[B3LYP-D4/C-PCM with no outer waters] aqueous [WO2(C4H4O5)(OH)]⁻, distorted octahedral, singlet, ligand bound by 1 alcohol O and 2 carboxyl O, protonated at carboxyl O; ligand, in any protonation state: L-malate: bond length from W to the ligand's alcohol O = 1.953 Å, shortest bond length from W to the ligand's carboxyl O = 2.183 Å, longest bond length from W to the ligand's carboxyl O = 2.525 Å, shortest bond length from W to oxo = 1.740 Å, longest bond length from W to oxo = 1.749 Å, bond length from W to hydroxide = 1.932 Å
[r2SCAN+rVV10] Pbcn HfO2 (111) slab in vacuum (5 cation layers), indexed on a 4.9 × 5.7 × 5.2 Å cell, with 1 HF taken up on each face per 48 Å² cell (remark: not checked against measurements; it may have no barrier to the lower form; only metastable): surface energy (mean of both faces, relative to the crystal and free HF at 0 K) = 0.8 J/m2, energy relative to the bulk monoclinic (P21/c) phase and free HF at 0 K = 360.5 meV per cation, energy above the lowest structure found for this film = 55 meV per cation
[DD-RSH-CAM] ordered Hf0.5Zr0.5O2 [P-1], Re_Zr center, an ordered alloy (remark: spin-orbit coupling matters here, and is left out; less sure for a partly filled d or f shell; a charge may not be stable): transition level above valence band (0/-1) = 5.52 eV, transition level below conduction band (0/-1) = 1.01 eV, transition level above valence band (-1/-2) = 5.67 eV, transition level below conduction band (-1/-2) = 0.85 eV
[PBE0-D3(BJ)/SMD//B3LYP-D4 with no outer waters and a literature proton hydration energy] aqueous-phase dissociation according to [Ca(C4H5O6)(H2O)7]⁺ ⇄ H⁺ + [Ca(C4H4O6)(H2O)5] + 2 H2O, ligand, in any protonation state: L-tartrate (remark: the same calculation in ωB97M-V/SMD missed its lab check; the method's mean absolute error on like measurements is 4.1 log units): pKa at 25 °C = 1.0
[r2SCAN meta-GGA] NbAl3 [I4/mmm], D022 structure, under a constant hydrostatic tension of 2 GPa, in tension along [001], other stresses relaxed, stress and strain counted from the hydrostatic state: volume change (at 1% tensile strain) = 0.8 %, volume change (at 2.5% tensile strain) = 1.9 %, volume change (at 5% tensile strain) = 3.9 %, volume change (at 7.5% tensile strain) = 6.1 %, volume change (at 10% tensile strain) = 8.3 %, volume change (at 12.5% tensile strain) = 10.5 %
[RPBE on rescaled rev-vdW-DF2 geometries] substitutional H at the Mo site 1.2 Å below the Si-terminated (10-11) surface of hexagonal MoSi2, H sits at the side of the vacancy, whose formation is included (remark: the same calculation in rev-vdW-DF2 missed its lab check on pure metals; metastable, as the impurity lies lower away from the site): substitution energy (H taken from gaseous ½ H2, Mo returned to solid Mo) = 2.32 eV, segregation energy (from the like site 4.6 Å deep, negative if this site is favored) = -1.23 eV
[HISS] self-trapped holes (a peroxide at charge +2) in amorphous InGaZnO4 (cooled at 270 K/ps), Fermi level at the conduction band minimum, against the perfect film (remark: a learned potential made the glass; not checked against measurements, and a related check on crystals missed): standard deviation over sites at the top of the valence band of the formation energy (charge +2) = 0.46 eV
[harmonic transition-state theory on optB88-vdW//rev-vdW-DF2] reaction Mo(CH2CHCH2)Cp(CO)2* → Mo(CH2CHCH)Cp(CO)2* + H* on Mo(110) precovered with 9.1 CO per nm², 1.75 nm² cell (remark: the same calculation in rev-vdW-DF2 missed its lab check on clean surfaces' barriers; may be too fast, as any rise to the separated fragments isn't counted): log10 of the forward rate constant in s⁻¹ (200 °C) = 9.0, log10 of the forward rate constant in s⁻¹ (300 °C) = 9.8, log10 of the forward rate constant in s⁻¹ (400 °C) = 10.4
[binary-encounter-Bethe (BEB) theory on Hartree-Fock orbitals with an ωB97M-V threshold] gaseous PCl4, name: phosphorus tetrachloride (remark: this method missed its lab check): peak total electron-impact ionization cross section = 14.8 Å²
[harmonic transition-state theory on optB88-vdW//rev-vdW-DF2] the reaction Ir(MeCp)(cod)* → Ir(cod)* + (MeCp)* on Ir(211) precovered with 7.7 O per nm², 1.82 nm² cell, cod: 1,5-cyclooctadiene (remark: the same calculation in rev-vdW-DF2 missed its lab check on clean surfaces' barriers; an adsorbed state may be short-lived; may be too fast, as any rise to the separated fragments isn't counted): log10 of the forward rate constant in s⁻¹ (200 °C) = 5.4, log10 of the forward rate constant in s⁻¹ (300 °C) = 6.3, log10 of the forward rate constant in s⁻¹ (400 °C) = 6.9
[transition-state theory on HSE06-D3(BJ)//r2SCAN+rVV10 with a ωB97M-V cluster correction] α-cristobalite SiO2(101) with 4.9 NH2 per nm², etch step (*O)2Si(OH)2 + H2O(g) → (*O)Si(OH)3 + *OH (H2O breaking the Si-O back bond; once the site has reacted with 1 H2O), 1.63 nm² cell (remark: r2SCAN+rVV10 missed its lab check on barriers; the surface is metastable, as it has a lower form): log10 of the rate of crossing the barrier in s⁻¹ (from the gas at 1 Torr, per free site, 25 °C) = -17.2, log10 of the rate of crossing the barrier in s⁻¹ (from the gas at 1 Torr, per free site, 250 °C) = -9.2, log10 of the rate of crossing the barrier in s⁻¹ (from the gas at 1 Torr, per free site, 600 °C) = -4.9, log10 of the rate constant of crossing the barrier in s⁻¹ (from the adsorbed state, 25 °C) = -13.3, log10 of the rate constant of crossing the barrier in s⁻¹ (from the adsorbed state, 250 °C) = -2.4, log10 of the rate constant of crossing the barrier in s⁻¹ (from the adsorbed state, 600 °C) = 3.3
[GGA-PBEsol] polar orthorhombic (Pca21) ZrO2 with Nd on 6.25% of the cation sites and compensating vacancies on 1.56% of the O sites, (111) film at -2% biaxial strain, one quasi-random Zr30Nd2O63 cell, single domain, axis 1 the long one and 3 along the polarization as counted from fluorite (remark: not checked against measurements): elastic constant C11 = 369 GPa, elastic constant C22 = 375 GPa, elastic constant C33 = 371 GPa, elastic constant C23 = 135 GPa, elastic constant C13 = 133 GPa, elastic constant C12 = 162 GPa
[r2SCAN-D4//ωB97X-D3(BJ)] the gas-phase addition W((CH3)3CN)2(N(CH3)2)2 + H2 → WH((CH3)3CNH)((CH3)3CN)(N(CH3)2)2 (remark: not checked against measurements): reaction enthalpy at 298 K = 23.9 kJ/mol
[PBEsol ΔSCF on r2SCAN+rVV10 geometries] adsorbate-free (111) surface of CoSi2 with Si/Co/Si as its top three atomic layers, C atom (bonded to 3 H and O; one of 4 alike) of intact adsorbed Ti(OMe)4, coverage 0.91 per nm² (remark: its lab check passed, but had no case like this): core-level C 1s binding energy (from the Fermi level, calibrated to one measured line) = 286.49 eV
[optB88-vdW//rev-vdW-DF2] elementary step cyclo[C(CHCH3)CH(O)CHCHCH]* → cyclo[C(CHCH2)CH(O)CHCHCH]* + H* on the Rh(100) surface (remark: not checked against measurements): reaction energy (each species adsorbed separately) = -0.28 eV
[detailed balance with unit sticking on RPBE//rev-vdW-DF2] HfCpCl3 adsorbed on Hf/N-terminated HfN(100) (remark: the same calculation in rev-vdW-DF2 missed its lab check on binding energies): log10 of the desorption rate constant in s⁻¹ (200 °C) = 4.5, log10 of the desorption rate constant in s⁻¹ (300 °C) = 7.0, log10 of the desorption rate constant in s⁻¹ (400 °C) = 8.8
[r2SCAN on r2SCAN+rVV10 geometries] bare amorphous Al2O3, surface Al atom (bonded to 4 O, and to Cl of the adsorbate; 1.0 Å below the adsorbate-free surface's top heavy atom) beside reacted ZrCl4 (split into Cl3Zr (on Al and O) and Cl (on Al)), coverage 0.90 per nm² (remark: one small patch, and a learned potential made the glass; other products may be lower): Bader charge of Al (ground state) = 2.48 e, Bader charge of Al (with the core hole, counting its charge) = 2.87 e
[BEEF-vdW on rev-vdW-DF2 geometries] clean gold (111) surface, ordered monolayer of the alcohol C18H38O (R-OH → RO* + ½ H2, R = octadecyl) (remark: this kind of calculation missed its lab check; without the herringbone reconstruction): packing density with the lowest energy per molecule (out of 3.92, 4.58 and 5.49) = 4.58 molecules/nm²
[optB86b-vdW on r2SCAN geometries] WC [P-6m2], vacancy-mediated migration of Pd, on C's site, paired with a vacancy of C (remark: not checked against measurements; an upper bound; activation energies built on it missed their lab check): migration barrier (within the (001) plane) = 3.61 eV, upper bound on the migration barrier (in all three dimensions) = 5.02 eV, top of the highest hop in which the guest moves (above the lowest guest-vacancy pair) = 1.47 eV
[r2SCAN ΔSCF] molybdenite (MoS2) [P6_3/mmc], F_S-O_S pair, 2H polytype, at the measured lattice, charge -1, atom: Mo with 1 O at 2.06 Å, 1 F at 2.14 Å and 4 S at 2.38 to 2.41 Å, 2.1 Å from the defect (remark: such values missed their lab check, which had only other elements): initial-state part of the Mo 3d shift (relative to the perfect crystal) = -0.05 eV
[ωB97X-D3(BJ)] gas-phase reaction SnCl4 + HBr → SnBrCl3 + HCl: activation entropy at 298 K and 1 bar (from separated reactants, singlet path) = -133.0 J/(mol K), zero-point contribution to the activation enthalpy (from separated reactants, singlet path) = -2.4 kJ/mol
[GGA-PBEsol] 5-atom cobalt cluster adsorbed on θ-TaN(0001) whose next N sites are all filled by NH, lowest flat-lying form (remark: an idealized termination): net Hirshfeld spin moment on the cluster = 1.5 μB, adhesion energy against the free cluster frozen in this shape (positive if bound) = 9.55 eV
[DD-r2SCAN] anatase TiO2 [I41/amd], Mg on Ti's site, net spin 1 μB at charge +1 and 0 μB at charge 0 (remark: the same atoms are lower as another defect): mass-weighted displacement ΔQ between the charge states (+1/0) = 2.60 amu^½ Å, largest displacement of an atom between the charge states (+1/0) = 0.21 Å
[ωB97M-V//ωB97X-D3(BJ)] gas-phase abstraction Rh(EtCp)(CO)2 + F → Rh(cyclo[C(CH2CH2)CHCHCHCH])(CO)2 + HF (remark: this method missed its lab check on transition metals' reaction enthalpies): reaction enthalpy at 298 K = -137.4 kJ/mol, Gibbs energy of reaction at 100 °C and 1 bar = -146.8 kJ/mol, Gibbs energy of reaction at 200 °C and 1 bar = -149.7 kJ/mol, Gibbs energy of reaction at 300 °C and 1 bar = -152.8 kJ/mol, Gibbs energy of reaction at 400 °C and 1 bar = -155.9 kJ/mol
[GGA-PBEsol] polar orthorhombic (Pca21) Hf0.5Zr0.5O2 with Sc on 12.5% of the cation sites and compensating vacancies on 3.12% of the O sites, (001) film at +2% biaxial strain, one quasi-random Hf14Zr14Sc4O62 cell, uniform polarization reversal with the polar and spacer layers swapping roles (remark: not checked against measurements): switching barrier = 27.6 meV per formula unit, energy of the reversed state relative to the start, with the dopants left in place = 19.0 meV per formula unit, spontaneous polarization (half the charge switched along c) = 37.8 μC/cm²
[harmonic transition-state theory on optB88-vdW//rev-vdW-DF2] reaction TiCpCl3* → Ti(cyclo[CCHCHCHCH])Cl3* + H* on Al-terminated γ-TiAl(110) precovered with 17.5 Al per nm², 1.37 nm² cell (remark: the same calculation in rev-vdW-DF2 missed its lab check on clean surfaces' barriers; an adsorbed state may be short-lived; the barrier may be too low, as DFT didn't follow the whole path; the saddle is mainly another motion than the bond's breaking; may be too fast, as any rise to the separated fragments isn't counted): log10 of the forward rate constant in s⁻¹ (200 °C) = 0.5, log10 of the forward rate constant in s⁻¹ (300 °C) = 2.6, log10 of the forward rate constant in s⁻¹ (400 °C) = 4.0
[LAK on r2SCAN geometries] amorphous Ga-Zn-O with Ga:Zn = 1:1, O atom (bonded to 1 Ga and 3 Zn; 3.75 Å from the defect) at interstitial H (charge -1; as a hydroxyl; nearest metals Zn at 2.4 Å, Ga at 2.4 Å, Zn at 2.4 Å, Zn at 2.6 Å and Ga at 3.2 Å) (remark: such values missed their lab check; a learned potential made the glass; metals trap two of the electrons; includes a lasting rearrangement of the glass; the sign means little, as η is near 1): quadrupole coupling C_Q of ¹⁷O = 1.62 MHz
[PBEsol on r2SCAN+rVV10 geometries] a free-standing (-111) film of 6 cation layers cut from monoclinic (P21/c) HfO2, with 2 H2O taken up on each face, doped with 2 La for Hf and 1 O vacancy per 44 Å² cell, dopants in the outermost cation layer (remark: the same calculation in r2SCAN+rVV10 missed its lab check; includes a lasting rearrangement of the host): segregation energy from the film's middle (negative if favorable) = -1.135 eV per La
[r2SCAN meta-GGA] amorphous In-Ga oxide (In:Ga = 1:2), O atom (bonded to 2 In and 1 Ga; 2.99 Å from the defect) at an O vacancy with one H 4.3 Å away (charge +1; as H on metal; the missing O was bonded to 1 In and 2 Ga; the metals nearest to the vacant site are Ga at 1.9 Å, In at 2.0 Å, Ga at 2.3 Å, In at 2.9 Å and Ga at 3.5 Å) (remark: not checked against measurements; a learned potential made the glass; without the cell's charged background, about 0.2 eV higher per unit of positive charge; with the core hole its sign may differ): initial-state O 1s binding-energy shift (relative to its element's mean in the defect-free film) = -0.42 eV, initial-state O 1s binding-energy shift (relative to the same atom without the defect) = 0.12 eV
[DD-r2SCAN] MgO, Ti_Mg-V_O pair, in its lowest form at each charge (remark: the supercell may bias an open shell's anisotropy; not checked against measurements): lowest principal value of the elastic dipole (positive if it expands the crystal) (charge -1, Fermi level at the valence band top) = 5.3 eV, middle principal value of the elastic dipole (positive if it expands the crystal) (charge -1, Fermi level at the valence band top) = 11.3 eV, highest principal value of the elastic dipole (positive if it expands the crystal) (charge -1, Fermi level at the valence band top) = 11.3 eV
[PBEsol on r2SCAN geometries] Ta2C [P-3m1], vanadium in an interstitial position (remark: not checked against measurements): solution energy (against bulk V) = 5.43 eV
[HSE06+D3(BJ)//r2SCAN+rVV10] 6-atom Mg cluster on the bare InP(110) surface, lowest form found, unreacted with the surface (remark: the same calculation in r2SCAN+rVV10 missed its lab check; a larger cell may hold a lower, longer shape; rests on an intact structure that is metastable against reacting with the surface; the flat form isn't level): energy to split into adsorbed clusters of 4 and 2 atoms = 1.36 eV